Calculated properties

With r2SCAN meta-GGA, we obtain for tetragonal WCoCuAl in P4mm (under uniaxial strain of +2% in the [100] direction) a c of 6.386 Å, a mass density of 10.88 g cm⁻³, a nearest-neighbor distance averaged over all atoms of 2.467 Å, a distance from copper to the closest atom in its first coordination shell of 2.474 Å, a distance from Cu to its farthest first-shell neighbor of 2.853 Å and an average transverse strain of -0.735 %.
Calculations on rhombohedral ordered Mg0.8Zn0.1Cd0.1O in R-3m with DFT (PBE) yield a calculated energy gap of 2.24 eV.
Calculations on monoclinic ordered Cd0.5Zn0.5WO4 in P2 (under uniaxial strain of +2.4% in the [100] direction, other dimensions fixed) with PBE0@PBE yield a calculated min. direct gap of 5.503 eV.
With mBJ, we obtain for orthorhombic ordered Sn0.5Si0.5O2 in Cmmm a calculated energy gap of 3.50 eV.
With r2SCAN meta-GGA, we obtain for tetragonal potassium tetrabromoplatinate(II) in P4/mmm ((001)-plane biaxial strain: +2.4%) a strain energy per atom of 3.259 meV atom⁻¹ and a mean in-plane stress (negative in compression) of 0.648 GPa.
With r2SCAN meta-GGA, we obtain for ZrNbRu2Si2 in Pm (-1% biaxial strain in the (010) plane) a distance from Si to its farthest first-shell neighbor of 2.775 Å and a strain component in the direction normal to (010) of 1.372 %.
Calculations on triclinic Ca4NiFe8O17 in P1 with r2SCAN meta-GGA yield a maximum local spin moment of 4.100 μB.
Measurements on CO2 (solid, Pa-3) find a density of 1530 kg/m³ (194 K). With r2SCAN meta-GGA, we obtain for trigonal carbon dioxide in P3121 a mass density of 3.423 g cm⁻³, a nearest-neighbor distance averaged over all atoms of 1.391 Å, a unit-cell edge length a of 4.019 Å, a c of 4.579 Å and a minimum distance from C to any other atom of 1.391 Å.